DFT results

With ωB97X-D3(BJ), we obtain for the gas-phase abstraction Ni(tmeda)Cl2 + H → Ni(CH3N(CH3)CH2CHN(CH3)CH3)Cl2 + H2 (tmeda: tetramethylethylenediamine) a distance between the two newly bonded H atoms in the second product of 0.76 Å and a MBO(H–H) for the new bond in product 2 of 1.00.
Calculations on the gas-phase abstraction Ni(dmap)2 + H → Ni(CH3N(CH3)CHCH(CH3)O)(dmap) + H2 (dmap: 1-dimethylamino-2-propoxide) with ωB97X-D3(BJ) yield a distance between the two newly bonded H atoms in the second product of 0.76 Å and a MBO(H–H) for the new bond in product 2 of 1.00.
With ωB97X-D3(BJ), we obtain for the transition state of the gas-phase oxidative addition Rh(acac)(cod) + H2 → RhH2(acac)(cod) (singlet path; acac: acetylacetonate, cod: 1,5-cyclooctadiene) a breaking-bond distance r(H–H) of 1.17 Å, a Mayer bond order of the breaking H-H bond of 0.36, a Rh-H distance (shorter forming bond) of 1.57 Å, a Rh-H Mayer bond order (shorter forming bond) of 0.62, a Rh-H distance (longer forming bond) of 1.61 Å and a Rh-H Mayer bond order (longer forming bond) of 0.61.
With ωB97X-D3(BJ), we obtain for the gas-phase reaction HF + SiH(NH2)3 → H2 + SiF(NH2)3 (second reactant: a molecular model of a hydride on nitride; surface modeled: silicon nitride) a H-H distance (new bond in the first product) of 0.76 Å, a H-H Mayer bond order (new bond in the first product) of 1.00, a r_Si–F (new bond in product 2) of 1.61 Å, a BO_Mayer(Si–F) of the new bond in product 2 of 1.09 and a Hirshfeld atomic charge of Si in the second reaction product of 0.50 e.
With ωB97X-D3(BJ), we obtain for the oxidative addition reaction [Rh(acac)] + H2 → [RhH2(acac)] in the gas phase (acac: acetylacetonate) (remark: a species has a lower, rearranged form) a r(H···H) in the product, broken bond of 1.88 Å, a Mayer bond index of the former H–H bond in the product of 0.05, a Rh-H distance (shorter new bond in the product) of 1.52 Å, a Rh-H Mayer bond order (shorter new bond in the product) of 0.93, a Rh-H distance (longer new bond in the product) of 1.53 Å and a Rh-H Mayer bond order (longer new bond in the product) of 0.92.
With ωB97X-D3(BJ), we obtain for the TS of the silylation SiH2Cl2(g) + SiHCl3(g) → SiHCl2SiCl3(g) + H2(g) (singlet path) a H–H bond-forming distance of 0.98 Å and a Mayer bond order (MBO) of the H–H bond being formed of 0.39.
With ωB97X-D3(BJ), we obtain for the reactant complex of the gas-phase reaction MoH2Cp2 + SiH3OH → MoH(OSiH3)Cp2 + H2 (singlet; second reactant: a molecular model of a lone silanol, in its smallest model; surface modeled: silica) an interatomic distance for the H-H bond made in the reaction of 1.96 Å and a H–H Mayer bond order (bond formed in the reaction) of 0.00.
With ωB97X-D3(BJ), we obtain for an intermediate of the gas-phase oxidative addition Ru(cod)(CO)2 + H2 → RuH2(cod)(CO)2 (singlet, with both the old and the new bonds; cod: 1,5-cyclooctadiene) a d(H–H) of the breaking bond of 0.94 Å, a Mayer bond order of the H-H bond cleaved in the reaction of 0.52, a bond distance d_Ru–H of the shorter bond created by the reaction of 1.71 Å, a Mayer BO of the shorter Ru-H bond created by the reaction of 0.41, a Ru–H bond length (longer bond formed by the reaction) of 1.72 Å and a Ru–H bond order (Mayer) for the longer of the bonds formed in the reaction of 0.43.
Calculations on the gas-phase oxidative addition Fe(CO)4 + H2 → FeH2(CO)4 with ωB97X-D3(BJ) yield a r(H···H) in the product, broken bond of 2.02 Å, a Mayer bond index of the former H–H bond in the product of 0.02, a distance between the newly bonded Fe and H atoms in the product of 1.51 Å, a MBO of the newly formed Fe–H bond in the product of 0.72 and a Hirshfeld (stockholder) charge of iron in the product of -0.08 e.
With ωB97X-D3(BJ), we obtain for TS(IrCl3 + H2 → IrH2Cl3, gas-phase oxidative addition) (triplet path, step 2 of 2) a d(H–H) of the breaking bond of 2.21 Å, a Mayer bond order of the H-H bond cleaved in the reaction of 0.00, a bond distance d_Ir–H of the shorter bond created by the reaction of 1.55 Å, a Mayer BO of the shorter Ir-H bond created by the reaction of 0.91, an Ir–H bond length (longer bond formed by the reaction) of 1.57 Å and an Ir–H bond order (Mayer) for the longer of the bonds formed in the reaction of 0.87.
With ωB97X-D3(BJ), we obtain for the gas-phase oxidative addition WCp2 + H2 → WH2Cp2 a r(H···H) in the product, broken bond of 2.14 Å, a Mayer bond index of the former H–H bond in the product of 0.00, a distance between the newly bonded W and H atoms in the product of 1.70 Å, a MBO of the newly formed W–H bond in the product of 0.90 and a Hirshfeld (stockholder) charge of tungsten in the product of 0.17 e.